Simulation summary

Q: What does rev-vdW-DF2 give for CF2/Rh(111)?
A: The nearest-neighbour C_ads–Rh_surf distance is 2.03 Å and the r(F–C) within the adsorbate is 1.37 Å.